| compound | space group | case | method | remark | E_form [eV] | measured |
|---|---|---|---|---|---|---|
| CsNiCl3 | P63/mmc | neutral Cl vacancy, 30-atom cell, from the pure elements | PET-OMat-S (machine-learned potential) | - | 1.98 | - |
| t-Te | - | V_{Te}[0], 27-atom supercell, referenced to the pure elements | rev-vdW-DF2 | doubtful: it includes the strain energy of another functional's geometry | 0.86 | Te (P3121): vacancy formation energy = 0.8 eV (single crystal, approximate, from quenched-in acceptor concentration attributed to vacancies, quenching) |
| W2B | I4/mcm | neutral W vacancy, 24-atom cell, W-rich | DFT (LDA) | doubtful: it includes the strain energy of another functional's geometry | 3.19 | - |
| Pb3Ti2SnO9 | Pm | neutral O vacancy (site 5 of 9), 30-atom cell, from the pure elements | DFT-PBEsol | - | 4.95 | - |
| trigonal Al2GaIn3P6 | P3m1 | V_{P}[0] (site 3 of 6), 36-atom supercell, referenced to the pure elements | MACE-MPA-0 (machine-learned potential) | - | 1.35 | - |
| CuPt-ordered GaP0.5As0.5 | - | V_{P}[0], 28-atom supercell, referenced to the pure elements | DFT-PBE | - | 3.40 | - |
| cubic In2Ni | Fm-3m | H_{i}[0], Ni-rich case, periodic cell with 24 atoms | optB88-vdW | doubtful: it includes the strain energy of another functional's geometry | 0.57 | - |
| trigonal WTaSe2Te2 | P3m1 | Te_{i}[0], 24-atom supercell, referenced to the pure elements | PET-OMAD-S (machine-learned potential) | doubtful: it includes the strain energy of another functional's geometry | 2.56 | - |